Simulation summary

r2SCAN+D3(BJ) gives HgPtCl6 (mercury platinum chloride) in C2/m an E_f of -0.69 eV/atom. HISS predicts that the (311) surface plane of La3Sb (lanthanum antimonide) in Pm-3m (t_film = 8.9 Å) (remark: doubtful: it includes the strain energy of another functional's geometry) has a surface energy γ of 0.80 J m-2. r²SCAN predicts that a neutral vacancy on the Se sublattice (V_Se) (site 1 of 8) in S2 Se8 Sn4 Zr1 in P3m1 (45-atom simulation cell) has a computed widest gap in the density of states around E_F of 0.587 eV and a computed E_LUMO − E_HOMO of 0.587 eV. rMS-RPBEl predicts that Zr4Co7Ge6 in Im-3m has a DOS within ~0.4 eV of E_F of 0.549 states/eV per atom. mBEEF predicts that intermetallic La4Rh3 in I-43d has a DOS within ~0.4 eV of E_F of 0.558 states/eV per atom. r2SCAN+rVV10 predicts that a neutral vacancy on the Cl sublattice (V_Cl) (2-fold site) in a sheet of LiZnCl3 (lithium zinc chloride) (40-atom simulation cell) (remark: doubtful) has an electron affinity χ of 4.93 eV. GGA-PBEsol predicts that a (100)-oriented Hf2 N2 O1 surface in C2/m (t_film = 17.7 Å) has a surface energy γ of 1.77 J m-2. evGW0@r2SCAN gives an atomically thin sheet of Cl1 Sb1 Se1 in P3m1 (2 ML) a computed minimum direct band gap of 1.909 eV.